Computed values

r²SCAN run on IrNiY₂ (Fm3̄m, cubic) finished: absorption of a small sphere in water (400 to 700 nm) = 21 μm²/μm³, absorption of a small sphere in water (700 to 1350 nm) = 7.1 μm²/μm³